monoclinic hafnia, interstitial Ta, N↑ − N↓ equivalent to 0 μB at q = +3 and 1 μB at q = +2 by HISS (remark: the spin is unsure; a lower electronic state was found; such barriers missed their lab check, and real ones can be far lower) → classical barrier for electron capture at charge state +3 (configuration-coordinate diagram) 0.75 eV, ΔEb for e⁻ capture (Marcus), initial charge state +3 0.60 eV